First-principles data

formula & symmetry & case & theory & remark & result \\
\hline
rhombohedral CdHg₂Se₂ & #166 & - & GGA-PBEsol & - & cell volume per atom 25.2 Å^3/atom \\
tetragonal Ti₂CrO₆ & #136 & - & HSE & the magnetic order is undecided & maximum local magnetic moment 1.70 μB; magnetization 0.26 T; min(E_non-FM) − EFM 1 meV per magnetic atom \\
orthorhombic LiAlSiO₄·H₂O & #33 & - & HSE & - & calculated minimum direct band gap 6.73 eV \\
TiCrMnC & P4/nmm & double counting: fixed, bands: r2scan, kelvin: 600 & r²SCAN+DMFT at 600 K with a fixed double counting, paramagnetic & - & DMFT bandgap Eg in the PM phase 0.0 eV; largest long-lived local moment along one axis in paramagnetic DMFT 1.76 μB; largest instantaneous local magnetic moment along one axis from DMFT 2.68 μB \\
cubic CoFe₃Nb₄Sb₄ & #215 & - & r²SCAN & the magnetic order is undecided & total magnetic moment per atom 0.03 μB/atom \\
tetragonal NbFeMnCaN₄ & #113 & - & r²SCAN & - & bulk modulus 129 GPa \\
MgFe2Ni3Sb3 & P3m1 & - & r²SCAN & - & shear modulus 50 GPa; Young's modulus E 131 GPa \\
cubic VO₂ & #216 & - & r²SCAN+U & - & energy gain of the most stable altermagnetic configuration over the lowest non-altermagnetic one -220.9 meV per magnetic atom \\
tetragonal Co₂MnAs₂ & #99 & - & r²SCAN+rVV10 & - & formation energy from the elements -0.16 eV/atom \\
monoclinic GeTaN₃ & #12 & - & r²SCAN & - & calculated band-gap energy 1.03 eV \\
monoclinic PtMnNiO₅ & #9 & - & r²SCAN+U & the magnetic order is undecided & maximum local magnetic moment 2.57 μB; magnetization 0.00 T; min(E_non-FM) − EFM -3.9 meV per magnetic atom \\
monoclinic LaSi₃As₅ & #4 & - & r²SCAN+rVV10 & - & formation energy from the elements -0.45 eV/atom \\
trigonal TiYAsO₆ & #149 & - & r²SCAN+U+rVV10 & - & formation energy from the elements -2.83 eV/atom \\
rhombohedral Zr₂CI₂ & #166 & - & rev-vdW-DF2 & - & calculated band-gap energy 0.00 eV \\
triclinic Sc₂SbS₅ & #2 & - & r²SCAN+rVV10 & - & formation energy from the elements -1.39 eV/atom \\
monoclinic ZrScSrAs₃ & #11 & - & r²SCAN & - & cell volume per atom 23.5 Å^3/atom \\
monoclinic HfAl₂Te₅ & #11 & - & r²SCAN+rVV10 & - & density 5.58 g/cm3; formation energy with respect to competing phases 19 meV atom⁻¹; cohesion energy 4.01 eV/atom; electronic density of states at the Fermi level N(EF) 0.12 per eV per atom \\
hexagonal Laves phase Fe₂Ta(20-23) slab & - & - & r²SCAN & - & surface energy γ 3.00 J/m^2 \\
tetragonal Ta₃YN₆ & #139 & - & r²SCAN & - & formation energy from the elements -1.17 eV/atom \\
monoclinic ordered FeSn₀.₅Ge₀.₅ & #4 & - & r²SCAN & - & cell volume per atom 15.4 Å^3/atom \\
orthorhombic FeCsSiO₄ & #26 & - & HSE & - & maximum local magnetic moment 3.70 μB; magnetization 0.00 T; min(E_non-FM) − EFM -277 meV per magnetic atom \\
TlPr2MnTe5 & C2/m & - & r²SCAN & - & formation energy from the elements -1.15 eV/atom \\
triclinic Ca₂Bi₂P₃O₁₂Cl & #1 & - & r²SCAN & - & density 4.70 g/cm3; formation energy with respect to competing phases 41 meV atom⁻¹; cohesion energy 5.17 eV/atom \\
tetragonal Nb₃C & #139 & - & r²SCAN & - & formation energy from the elements -0.25 eV/atom \\